DFT results

r2SCAN+rVV10 run on SnNiNb(110) surface (space group F-43m, cubic), 6.3-Å-thick slab finished: work function = 4.65 eV
BEEF-vdW run on Cu2Ag2TeO6, (010)-oriented slab, thickness t ≈ 9 Å (ordered-cell indices) (remark: not the ground state) finished: work function = 5.43 eV
HSE06 run on RhMnHf2, (110)-oriented slab, approximately 9 Å thick (remark: doubtful) finished: work function = 4.10 eV
GGA-PBEsol run on PtHf6P2(10-10) surface (space group P-62m, hexagonal), 12.7-Å-thick slab finished: work function = 3.94 eV
HSE06 run on TiMoSi (space group Pnma), (001) surface, 16.1 Å film finished: work function = 4.41 eV
GGA-PBEsol run on GaCuIrV, (110)-oriented slab, thickness ≈ 10 Å, Au substituted for the outermost Cu finished: work function = 5.11 eV
rev-vdW-DF2 run on HfTi4N4 (space group I4/m), (001) surface, 4.2 Å film finished: work function = 3.01 eV
HSE06 run on LaPd4Sn2 (space group P42/mnm), (001) surface, 8.5 Å film finished: work function = 4.28 eV
HSE06 run on AlGa2Pt2(10-10) surface (space group P-3m1, trigonal), 11.0-Å-thick slab finished: work function = 4.82 eV
MVS run on Pt2Ta(001) surface (space group Immm, orthorhombic), 12.7-Å-thick slab finished: work function = 5.02 eV
HSE06 run on GeSi3C3Sn(010) surface (space group Amm2, orthorhombic), 10.3-Å-thick slab (remark: doubtful) finished: work function = 4.91 eV
GGA-PBEsol run on Ru6Ti5As, (001)-oriented slab, ~13 Å thick, indexed on the ordered crystal's axes, outermost Ti replaced by Hf finished: work function = 4.40 eV
vdW-DF-cx run on Ni3Rh2, (001)-oriented slab, approximately 13 Å thick, {110} in cubic notation, with cobalt replacing the outermost nickel finished: work function = 4.14 eV
GGA-PBEsol run on NbV2C (space group Cmcm), (010) surface, 13.2 Å film finished: work function = 4.01 eV
TASK run on MoHfSi(10-10) surface (space group P-62m, hexagonal), 6.1-Å-thick slab finished: work function = 3.64 eV
HSEsol run on Hf5Te4(101) surface (space group I4/m, tetragonal), 7.0-Å-thick slab finished: work function = 3.90 eV
HSE12s run on Pd2BaSb2(100) surface (space group P4/nmm, tetragonal), 4.7-Å-thick slab finished: work function = 3.57 eV
LDA run on Mo2RhNi (space group Pmmm), (110) surface, 8.8 Å film finished: work function = 5.21 eV
HSE03+SOC run on Pt2Ti(010) surface (space group Immm, orthorhombic), 11.3-Å-thick slab finished: work function = 4.58 eV
HSE12s run on Hf2Si, (10-10)-oriented slab, approximately 12 Å thick finished: work function = 3.90 eV
r²SCAN run on GaPdF6(010) surface (space group P-1, triclinic), 7.5-Å-thick slab finished: work function = 9.21 eV
HISS run on AlIn8(100) surface (space group I4/mmm, tetragonal), 5.1-Å-thick slab finished: work function = 4.23 eV
GGA-PBEsol run on Co2Ir2Ru(10-10) surface (space group P-3m1, trigonal), 4.6-Å-thick slab finished: work function = 4.83 eV
GGA-PBEsol run on RhAl8 (space group I4/mmm), (100) surface, 16.8 Å film finished: work function = 4.00 eV